formula	case	functional	metastable transition level (3+/4+) above E_v [eV]	metastable transition level (3+/4+) below E_c [eV]	metastable triple donor level (2+/3+) above E_v [eV]	metastable triple donor level (2+/3+) below E_c [eV]	metastable double donor level (+/2+) above E_v [eV]	metastable double donor level (+/2+) below E_c [eV]
m-HfO2	N_O defect	DFT-HSE06	1.31	4.37	1.21	4.48	1.81	3.87